{"compound": "Rb₄GaVF₁₂", "space_group": "#164", "system": "neutral Oᵢ center, 36-atom supercell, referenced to the pure elements", "method": "GGA-PBEsol", "ΔE_f [eV]": 2.04}
{"compound": "TiCrSb₂", "system": "(101̄0) surface slab, t ≈ 14 Å, outermost Sb atoms replaced with As", "method": "GGA-PBEsol", "magnetic moment per atom [μB/atom]": 0.61}
{"compound": "Au3NbSe3S", "space_group": "R3m", "method": "GGA-PBE", "mass per unit volume [g/cm³]": 7.033, "average nearest-neighbor distance [angstrom]": 2.475, "a-axis lattice constant [angstrom]": 8.514, "unit-cell edge length c [angstrom]": 10.75, "mean interatomic distance between selenium and its 4 nearest neighbouring atoms [angstrom]": 2.594, "mean interatomic distance between sulfur and its 4 nearest neighbouring atoms [angstrom]": 2.467}
{"compound": "ordered AlAs₀.₅Sb₀.₅", "space_group": "#31", "method": "GGA-PBE", "enthalpy of formation [eV/atom]": -0.30}
{"compound": "GeSb₂S₂Te₂", "space_group": "#160", "system": "free-standing 2D crystal, 2-layer stack", "method": "rev-vdW-DF2", "remark": "doubtful", "WF [eV]": 5.28}
{"compound": "ScHf₄N₅", "space_group": "#87", "method": "GGA-PBE", "enthalpy of formation [eV/atom]": -1.81}
{"compound": "(010) LiPbOI surface", "space_group": "#12", "system": "10.1 Å thick", "method": "GGA-PBEsol", "IP [eV]": 5.74}
{"compound": "(010) AuGaO₃ surface", "space_group": "#9", "system": "6.3 Å thick", "method": "PBE+D3(BJ)", "remark": "doubtful: it includes the strain energy of another functional's geometry", "γ_surf [J m⁻²]": 0.78}
{"compound": "PtCuAl₄", "space_group": "#97", "method": "GGA-PBE", "N(E) within ~0.4 eV of E_F [states/eV per atom]": 0.353}
{"compound": "wurtzite silicon carbide", "system": "Ga_Si center, 1-in-18 replacement", "expt.": "undoped SiC (2H, P63mc): band gap 3.2 eV", "method": "GGA-PBE", "calculated largest gap near E_F [eV]": 2.256, "calculated highest occupied to lowest unoccupied eigenvalue gap [eV]": 0.000}
{"compound": "Zr₃MoN₄", "space_group": "#187", "method": "MACE-MPA-0 (machine-learned potential)", "bulk modulus K [GPa]": 224}
{"compound": "InAl₂P₂As", "space_group": "#156", "system": "neutral In_As center, 54-atom supercell, referenced to the pure elements", "method": "DFT-LDA", "remark": "doubtful: it includes the strain energy of another functional's geometry", "ΔE_f [eV]": 3.02}
{"compound": "TiSnTe4", "space_group": "P3m1", "system": "Ga substituting for Sn, 1 in 4", "method": "rev-vdW-DF2", "remark": "doubtful: it includes the strain energy of another functional's geometry", "substitution energy [eV]": -0.14}
{"compound": "(010) NbV surface", "space_group": "#65", "system": "13.9 Å thick", "method": "GGA-PBEsol", "calculated energy gap [eV]": 0.00}
{"compound": "WVO₄", "space_group": "#65", "method": "GGA-PBE", "remark": "without LO-TO splitting", "top zone-centre optical mode [cm^-1]": 675}
{"compound": "(100) cadmium metasilicate surface", "space_group": "#12", "system": "13.5 Å thick", "method": "DFT-LDA", "electron affinity χ [eV]": 5.42}